Computed values

- substitutional Al on a Ti site at the C54 TiSi<sub>2</sub>(001)/bcc Ta(110) coincidence interface, one solute per 1.18 nm² of interface, 6:15 commensurate surface cells, twist angle 10.7°, in-plane strains of 1.6% and 0.2% in Ta, axes chosen so that a < b < c: r2SCAN (remark: not checked against measurements; an idealized interface, with no sites tried inside the Ta; the conductor would break within itself first) free surface segregation energy, bulk TiSi<sub>2</sub> substitutional site → TiSi<sub>2</sub> fracture surface (negative when surface-bound) -2.31 eV